DFT results

crystal	space group	functional	remark	enthalpy of formation [eV per atom]	measured
ordered CuSnAs₁.₅Sb₀.₅	C2, #5	DFT (PBEsol)	-	0.04	-
SnNi₂	Fd-3m, #227	DFT (LDA)	-	-0.07	-
Ti₃TaSi₄	Pmm2, #25	vdW-DF3-opt2	doubtful: it includes the strain energy of another functional's geometry	-0.45	-
InNi₃Al₂	R-3m, #166	PET-OMat-S (machine-learned potential)	-	-0.10	-
AuRb₅O₂Te	P4/mmm, #123	r2SCAN+D3(BJ)	doubtful: it includes the strain energy of another functional's geometry	-1.21	-
BaMgGa3	I-4m2	AM05	-	-0.40	-
ordered Cd₀.₅Zn₀.₅S₀.₇₅Se₀.₂₅	Pm, #6	PET-OMat-S (machine-learned potential)	-	-0.70	-
PbZr₃Ba₄O₁₂	Im-3m, #229	hybrid DFT (HSE06)	-	-3.05	-
SrCoIn2	Cmcm	rev-vdW-DF2	doubtful: it includes the strain energy of another functional's geometry	-0.18	-
LaRuNAs	P4/nmm	DFT (r2SCAN)	-	-0.98	-
VTiN	P4/mmm, #123	PET-OMat-S (machine-learned potential)	-	-1.09	-
TiBaAs₂O₈	P-3, #147	DFT (PBEsol)	-	-2.14	-
ordered MgGe₀.₅Si₀.₅N₂	I-4, #82	r2SCAN+D3(BJ)-ATM	-	-1.07	-
Ru2O3	R-3c	DFT (PBEsol)	-	-0.79	-
YBrCl₂	P1, #1	BEEF-vdW	-	-2.36	-
Y2Ag3Pt3P2	Fmm2	r2SCAN+SOC	-	-0.66	-
BiAg₃Se₄	P-43m, #215	hybrid DFT (HSE06)	-	-0.11	-
Al₃Cu₃NbTa	P4mm, #99	hybrid DFT (HSE06)	-	-0.04	-
AlAg₂Ba	R-3m, #166	DFT (r2SCAN)	-	-0.26	-
ScCaSb	P4/nmm, #129	LAK	doubtful: it includes the strain energy of another functional's geometry	-0.80	-
ScPdAu4	C2/m	TM	-	-0.45	-
TiNb	Fd-3m	PET-OMat-S (machine-learned potential)	-	0.03	-
PtTi₃S₃Se₅	P3m1, #156	vdW-DF2	-	-1.02	-
YAg₂Sr	Fm-3m, #225	TPSS	-	-0.17	-
Al₂Zn₂Ca	P4/mmm, #123	hybrid DFT (HSE06)	-	-0.25	-
RuIr	P4/mmm	DFT (LDA)	-	-0.03	-
FeCuI₄	I-4, #82	DFT (r2SCAN)	not the ground state	-0.49	-
SnTi₅	Cmmm, #65	DFT (PBEsol)	-	-0.22	-
AlZnBa₂	P4/mmm, #123	LAK	-	-0.09	-
BeNaAs	P-6m2, #187	mBEEF	-	-0.50	-
wurtzite gallium antimonide	-	DFT (PBEsol)	-	-0.11	GaSb (F-43m): formation enthalpy = -41.8 kJ/mol (298 K)
AlRu₃Ti₄	P4/mmm, #123	DFT (PBEsol)	-	-0.64	-